{"compound": "Hf2V3Co", "space_group": "R-3m", "system": "+2% uniaxial strain along [11-20], other dimensions held", "method": "DFT-PBEsol", "minimum optical phonon frequency ω_min at the Γ point (imaginary modes negative) [cm-1]": 102.9}
{"compound": "LaZn₄", "space_group": "I4/mmm", "method": "DFT-PBEsol", "electronic density of states near the Fermi level (within about 0.2 eV) [states/eV per atom]": 0.345, "direction-averaged ωp [eV]": 4.938, "direction-averaged ρλ [10⁻¹⁶ Ω m²]": 15.56, "(ρλ)_ab [10⁻¹⁶ Ω m²]": 18.13, "ρ × λ parallel to the c axis [10⁻¹⁶ Ω m²]": 12.12}